| crystal | space group | case | functional | remark | result |
|---|---|---|---|---|---|
| tetragonal CeAsP | P4/nmm | - | MACE-MPA-0 (machine-learned potential) | - | ΔE<sub>f</sub> -1.04 eV/atom |
| rhombohedral Sn<sub>2</sub>AlInO<sub>6</sub> | R3 | - | DFT-LDA | - | calculated direct band gap 1.571 eV |
| hexagonal NbBaS<sub>3</sub> | P6<sub>3</sub>/mmc | - | r2SCAN meta-GGA | - | average DOS within approximately ±0.2 eV of the Fermi level 0.296 states/eV per atom; isotropic shear modulus μ (Hill approximation) 12.33 GPa; Hill-averaged Young's modulus 34.32 GPa; elastic stiffness constant C<sub>11</sub> 85.71 GPa; elastic stiffness constant C<sub>12</sub> 35.10 GPa; elastic stiffness constant C<sub>13</sub> 22.42 GPa |
| monoclinic Zr<sub>3</sub>Hf<sub>3</sub>N<sub>4</sub> | Cm | under uniaxial strain of -2% in the [001] direction | PET-OMat-S (machine-learned potential) | - | E<sub>strain</sub> 5.188 meV/atom; applied uniaxial stress (σ > 0 for tension) -5.844 GPa |
| rhombohedral InZnScO<sub>4</sub> | R3m | - | DFT (PBEsol) | - | harmonic mean of the directional hole effective masses 1.902 m_e; isotropic shear modulus μ (Hill approximation) 53.63 GPa; Hill-averaged Young's modulus 144.3 GPa; elastic stiffness constant C<sub>11</sub> 249.2 GPa; elastic stiffness constant C<sub>12</sub> 155.3 GPa |
| MnCuTe2 | P-3m1 | +4.5% shear strain between [11-20] and [0001] | DFT-LDA | - | average DOS within approximately ±0.2 eV of the Fermi level 0.668 states/eV per atom; mean carrier speed at the Fermi energy 3.850 10⁵ m/s; spin polarization around the Fermi energy -12.20 %; maximum atom-resolved spin moment 3.674 μ_B |
| orthorhombic CSi<sub>9</sub> | Imm2 | - | PET-OMat-S (machine-learned potential) | - | isotropic shear modulus μ (Hill approximation) 66.46 GPa; Hill-averaged Young's modulus 162.3 GPa; polycrystalline Poisson's ratio ν (Hill average) 0.221; H<sub>V</sub> (empirical estimate) 10.04 GPa; aggregate compressional wave velocity V<sub>P</sub> 8.720 km/s; aggregate shear-wave velocity V<sub>S</sub> 5.217 km/s |
| monoclinic Al<sub>8</sub>O<sub>8</sub>TeSe<sub>3</sub> | C2/m | under an applied pressure of 2.5 GPa | DFT (PBEsol) | doubtful | average DOS within approximately ±0.4 eV of the Fermi level 0.051 states/eV per atom |